{"formula": "chalcopyrite CuInS2", "case": "(110) surface, 7.9 Å thick", "xc": "DFT-PBEsol", "remark": "doubtful: it includes the strain energy of another functional's geometry", "E_surf [J/m2]": 0.59}
{"formula": "anhydrite (CaSO4)", "sg": "Cmcm", "case": "(100) surface, 10.5 Å film", "xc": "r²SCAN+D3(BJ)-ATM", "E_surf [J/m2]": 0.45}
{"formula": "PdAu", "sg": "P4/nmm, No. 129", "case": "(100) surface, 7.2 Å thick", "xc": "DFT-r2SCAN", "remark": "doubtful: it includes the strain energy of another functional's geometry", "E_surf [J/m2]": 1.46}
{"formula": "monoclinic GaAlO3", "sg": "C2/m", "case": "(001) surface, 5.6 Å film", "xc": "SevenNet-0 (machine-learned potential)", "E_surf [J/m2]": 0.74}
{"formula": "beta′-CuZn", "case": "(110) surface, 12.4 Å thick", "xc": "DFT-PBEsol", "E_surf [J/m2]": 1.36}
{"formula": "ordered Sc0.5In0.5N", "sg": "R-3m, No. 166", "case": "(10-10) surface, 3.8 Å thick", "xc": "PET-OMAD-S (machine-learned potential)", "E_surf [J/m2]": 1.72}
{"formula": "trigonal Te", "sg": "P3_121, No. 152", "case": "(10-11) surface, 14.8 Å thick", "xc": "revPBE", "remark": "doubtful: it includes the strain energy of another functional's geometry", "E_surf [J/m2]": 0.35}
{"formula": "ordered W0.5Mo0.5", "sg": "Cmmm, No. 65", "case": "(100) surface, 11.0 Å thick", "xc": "DFT-PBEsol", "E_surf [J/m2]": 3.94}
{"formula": "Y2O3", "sg": "R-3c, No. 167", "case": "(0001) surface, 7.6 Å thick", "xc": "DFT-PBE", "E_surf [J/m2]": 1.34, "measured": "Y2O3 (cubic, Ia-3): mean surface energy 1.66 J/m² (surface enthalpy)"}
{"formula": "TiVSi4", "sg": "F222, No. 22", "case": "(110) surface, 4.1 Å thick", "xc": "DFT-PBE", "E_surf [J/m2]": 1.85}
{"formula": "PdCdO3", "sg": "Cc, No. 9", "case": "(010) surface, 21.3 Å thick", "xc": "DFT-PBE", "remark": "doubtful: it includes the strain energy of another functional's geometry", "E_surf [J/m2]": 0.40}
{"formula": "CuPt-ordered GaP0.5As0.5", "case": "(11-20) surface, 8.0 Å thick", "xc": "WC", "remark": "doubtful: it includes the strain energy of another functional's geometry", "E_surf [J/m2]": 0.74}
{"formula": "Al6As5P", "sg": "P31m, No. 157", "case": "(10-10) surface, 12.1 Å thick", "xc": "DFT-PBE", "E_surf [J/m2]": 0.65}
{"formula": "TiGeSi", "sg": "C2/c, No. 15", "case": "(001) surface, 8.6 Å thick", "xc": "PET-OMAD-S (machine-learned potential)", "E_surf [J/m2]": 1.79}
{"formula": "YSc5N6", "sg": "C2/m, No. 12", "case": "(100) surface, 9.7 Å thick", "xc": "PET-OMAD-S (machine-learned potential)", "E_surf [J/m2]": 2.84}
{"formula": "YAlO3", "sg": "Pnma, No. 62", "case": "(100) surface, 8.0 Å thick", "xc": "revPBE", "remark": "doubtful: it includes the strain energy of another functional's geometry", "E_surf [J/m2]": 1.19}
{"formula": "InAuSb2", "sg": "P3m1, No. 156", "case": "(11-20) surface, 6.4 Å thick", "xc": "PET-OMat-S (machine-learned potential)", "E_surf [J/m2]": 0.22}
{"formula": "L10 NiFe", "sg": "P4/mmm", "case": "(110) surface, 5.2 Å film", "xc": "MACE-MPA-0 (machine-learned potential)", "E_surf [J/m2]": 2.39}
{"formula": "Au3Zn", "sg": "Pm-3m, No. 221", "case": "(111) surface, 4.6 Å thick", "xc": "SevenNet-l3i5 (machine-learned potential)", "E_surf [J/m2]": 0.61}
{"formula": "CuPt-ordered In0.5Ga0.5Sb", "case": "(11-20) surface, 4.5 Å thick", "xc": "DFT (LDA)", "remark": "doubtful: it includes the strain energy of another functional's geometry", "E_surf [J/m2]": 0.46}
{"formula": "B1 NbC", "case": "(001) surface, 13.3 Å thick", "xc": "DFT-PBE", "remark": "doubtful: it includes the strain energy of another functional's geometry", "E_surf [J/m2]": 1.31, "measured": "NbC (Fm-3m): mean surface energy 2.35 J/m²"}
{"formula": "WC-type TaN", "case": "(11-20) surface, 5.9 Å thick", "xc": "DFT-r2SCAN", "E_surf [J/m2]": 3.39}
{"formula": "AuCu3-type YSn3", "case": "(111) surface, 13.4 Å thick", "xc": "PET-MAD-S 1.6 (machine-learned potential)", "E_surf [J/m2]": 0.45}
{"formula": "half-Heusler NbRuSb", "sg": "F-43m", "case": "(110) surface, 10.9 Å film", "xc": "SCAN", "remark": "doubtful: it includes the strain energy of another functional's geometry", "E_surf [J/m2]": 2.12}
{"formula": "InGaAs2", "sg": "P3m1", "case": "(11-20) surface, 4.1 Å film", "xc": "DFT-PBEsol", "E_surf [J/m2]": 0.44}
{"formula": "wurtzite CdTe", "case": "(10-10) surface, 7.9 Å thick", "xc": "DFT-r2SCAN", "E_surf [J/m2]": 0.23}
{"formula": "Cs2PtCl3I3", "sg": "R3m, No. 160", "case": "(11-20) surface, 8.0 Å thick", "xc": "DFT-PBEsol", "remark": "doubtful: it includes the strain energy of another functional's geometry", "E_surf [J/m2]": 0.10}
{"formula": "RuCuAl4", "sg": "P4/mmm, No. 123", "case": "(101) surface, 6.7 Å thick", "xc": "PET-OMAD-S (machine-learned potential)", "E_surf [J/m2]": 1.22}
{"formula": "InSe", "sg": "Pnnm, No. 58", "case": "(010) surface, 22.2 Å thick", "xc": "PW91", "remark": "doubtful: it includes the strain energy of another functional's geometry", "E_surf [J/m2]": 0.60}
{"formula": "Al4PAs2Sb", "sg": "Cm, No. 8", "case": "(010) surface, 6.1 Å thick", "xc": "DFT (LDA)", "remark": "doubtful: it includes the strain energy of another functional's geometry", "E_surf [J/m2]": 0.88}
{"formula": "face-centered cubic Cu", "case": "(111) surface, 8.4 Å thick", "xc": "PBE+D3", "remark": "doubtful: it includes the strain energy of another functional's geometry", "E_surf [J/m2]": 2.08, "measured": "Cu (fcc, Fm-3m): mean surface energy 1.7 J/m²"}
{"formula": "L10-ordered MnGa", "case": "(110) surface, 15.3 Å thick", "xc": "DFT-r2SCAN", "remark": "doubtful: it includes the strain energy of another functional's geometry", "E_surf [J/m2]": 1.22}